DFT results

Task: estimate the r2SCAN + SOC result for monoclinic GeP (remark: The undoped crystal's own electrons and holes change the coefficient by 10 μV/K or more up to 10¹⁹ per cm³ at 900 K, and the second set's often at heavier doping and lower temperature too. Those values hang on the gap, and on giving electrons and holes the same relaxation time. r2SCAN usually makes a gap too narrow. HSE06 gives these bands a gap of 1.10 eV).
Answer: intrinsic conductivity normalised by the scattering time τ along the axis of highest σ at 600 K 0.0093 ×10¹⁸ per Ω m s, intrinsic conductivity normalised by the scattering time τ along the axis of highest σ at 900 K 0.19 ×10¹⁸ per Ω m s, undoped conductivity-to-relaxation-time ratio in the second most conductive principal direction at 600 K 0.0054 ×10¹⁸ per Ω m s, undoped conductivity-to-relaxation-time ratio in the second most conductive principal direction at 900 K 0.12 ×10¹⁸ per Ω m s, undoped σ/τ along the least conducting axis at 600 K 0.0042 ×10¹⁸ per Ω m s and undoped σ/τ along the least conducting axis at 900 K 0.076 ×10¹⁸ per Ω m s

Task: estimate the r2SCAN + SOC result for Ag$_3$SO$_4$F (space group P-43m, No. 215) (remark: The undoped crystal's own electrons and holes change the coefficient by 10 μV/K or more up to 10¹⁸ per cm³ at 900 K, and the second set's often at heavier doping and lower temperature too. Those values hang on the gap, and on giving electrons and holes the same relaxation time. r2SCAN usually makes a gap too narrow. HSE06 gives these bands a gap of 2.55 eV).
Answer: ratio of electrical conductivity to relaxation time at 900 K without doping 0.0076 ×10¹⁸ per Ω m s